formula, case, theory, remark, C_Q(¹⁷O) [MHz], asymmetry η_Q of the quadrupole coupling tensor
a-InGaZnO₄, "O atom (bonded to 2 In, 1 Ga and 1 Zn; 2.67 Å from the defect) at interstitial H (charge -1; as H on metal; nearest metals Zn at 1.7 Å, Zn at 1.8 Å, In at 2.2 Å, Zn at 2.5 Å and In at 3.2 Å)", r2SCAN, such values missed their lab check; a learned potential made the glass; usually not the lowest form at this charge, 1.60, 0.23